DFT results

Formula; Space group; Case; Method; Remark; Result; lab value
MgLaAgSi2; I-4m2; (100) surface, 6.4 Å film; PBEsol; doubtful; density of states within about 0.2 eV of the Fermi level 0.623 states/eV per atom; -
NbAu4(101) surface; I4/mmm, #139; 8.6 Å film; PET-OMAD-S (machine-learned potential); -; surface energy 1.5 J/m²; -
MgNi; P63/mmc; neutral Ni vacancy, 36-atom cell; HSE06; -; density of states within about 0.4 eV of the Fermi level 0.439 states/eV per atom; -
Sr2SnO4; P4_2/ncm, #138; -; N12; -; energy of formation -2.4 eV per atom; -
SnGe2Si4; P1, #1; Ge-site Sb (SbGe) (site 3 of 4), 1 in 8; optB88-vdW; -; density of states within about 0.4 eV of the Fermi level 0.217 states/eV per atom; -
Mn2IrPtSn2; P-4m2; -; r²SCAN; -; "longitudinal speed of sound in a polycrystal 4.018 km/s; transverse speed of sound in a polycrystal 1.821 km/s; elastic Debye temperature 226.3 K"; -
Rh3Cu5; R-3m; neutral N interstitial, 32-atom cell, Rh-rich; vdW-DF-C09; doubtful: it includes the strain energy of another functional's geometry; defect formation energy 0.0 eV; -
ZrPdIn2(110) surface; P4/mmm, #123; 6.8 Å film; r2SCAN+D3(BJ); -; surface energy 1.5 J/m²; -
Sr2ZnO2I2; -; 2D form; MS-PBEl; -; ionization potential 5.1 eV; -
YRuSi(100) surface; P4/nmm, #129; 10.4 Å film; HSE06; -; density of states within about 0.2 eV of the Fermi level 0.643 states/eV per atom; -
Ni6ZnAl8; R-3, #148; -; HSE06; -; density of states within about 0.4 eV of the Fermi level 0.238 states/eV per atom; -
Bi3S4; R-3m; sheet, 2 layers; optB86b-vdW; -; density of states within about 0.2 eV of the Fermi level 0.319 states/eV per atom; -
Mo2CoNi; P4/mmm, #123; neutral Co-on-Mo antisite defect (CoMo), 32-atom cell, from the pure elements; PET-OMat-S (machine-learned potential); -; defect formation energy 0.3 eV; -
Rb3AuSn4; Pmmn; (100) surface, 17.7 Å film; HSE06; -; calculated smallest direct gap 0.552 eV; -
TiMn2Sb(110) surface; Fm-3m, #225; 6.4 Å film; r²SCAN; doubtful; work function 4.1 eV; -
NbPt2(110) surface; I4/mmm, #139; 11.9 Å film; r²SCAN; -; density of states within about 0.2 eV of the Fermi level 0.504 states/eV per atom; -
Hf6N2O; P-31m, #162; -; r²SCAN; -; density of states within about 0.4 eV of the Fermi level 0.594 states/eV per atom; -
RuCu3Zn4; P4/mmm, #123; neutral Cu-on-Ru antisite defect (CuRu), 32-atom cell; r²SCAN; -; density of states within about 0.4 eV of the Fermi level 0.345 states/eV per atom; -
alpha-cristobalite GeO2; P4_12_12, #92; Ge-site Ag (AgGe), 1 in 8; HSE06; doubtful: it includes the strain energy of another functional's geometry; substitution energy 9.0 eV; -
Al5NP4; I-4, #82; neutral missing Al atom (VAl) (next to 1 N), 30-atom cell; HSE06; -; "calculated widest gap near the Fermi level 0.957 eV; calculated gap between filled and empty levels 0.957 eV; net spin moment of the cell 1 μB; largest spin moment on one atom 0.237 μB"; -
AuSn2; C2/c; (001) surface, 8.6 Å film; HISS; -; calculated band gap 0.0 eV; bulk AuSn2 (Pbca): band gap 0 eV (a metal, no gap)
Li4SrBi2; R-3m, #166; -; r²SCAN; -; calculated smallest direct gap 1.317 eV; -
AgAsS; Pnma, #62; As-site Se (SeAs), 1 in 8; HSE06; -; calculated gap between filled and empty levels 0.000 eV; -
Sc3PdAl3Si2; P-62m; (10-10) surface, 22.8 Å film; MS0; -; calculated band gap 0.0 eV; -